Compound; Symmetry; Theory; Result
(0001)-oriented NaSc3S4 surface; #186; r²SCAN+rVV10; surface formation energy 0.81 J m⁻²
(001)-oriented ZnInAlO4 surface; #10; r²SCAN; surface formation energy 0.57 J m⁻²
1T-zirconium diselenide; -; r²SCAN+rVV10; bulk elastic modulus 34 GPa
AlSbO4; I41md; r²SCAN; mean atomic volume 10.2 A^3/atom
KNaCu6S4; R-3m; r²SCAN; electronic contribution to the dielectric constant 6.09
Ga2GeSe; P-3m1; HSE06; total magnetic moment per atom 0.00 μ_B/atom
ScTi4B6C2; #166; r²SCAN; r2SCAN resistivity of a square wire of width 8 nm at room temperature 30.8 μΩ-cm
(001)-oriented strontium peroxide surface; #139; r²SCAN; surface formation energy 0.32 J m⁻²
SnTa2O6; #160; r²SCAN; total magnetic moment per atom 0.00 μ_B/atom
Ba12PdAu6; #148; r²SCAN; formation energy -0.57 eV/atom
SmRh3O6; #12; r²SCAN; "volumetric mass density 7.21 g/cc; formation energy with respect to competing phases 54 meV atom⁻¹"
LiBeCr(PO4)2; #143; r²SCAN+U; mean atomic volume 10.1 A^3/atom